DFT results

| compound | system | functional | remark | ¹⁷O quadrupole coupling constant (C_Q) [MHz] |
|---|---|---|---|---|
| amorphous InGaZnO4 (cooled at 3 K/ps) | O atom (bonded to 1 In, 1 Ga and 2 Zn; 3.68 Å from the defect) at interstitial H (charge +1; as a hydroxyl; nearest metals Zn at 2.5 Å, In at 2.6 Å, Ga at 2.9 Å, Zn at 2.9 Å and Zn at 3.1 Å) | LAK on r2SCAN geometries | such values missed their lab check; a learned potential made the glass; includes a lasting rearrangement of the glass | -1.66 |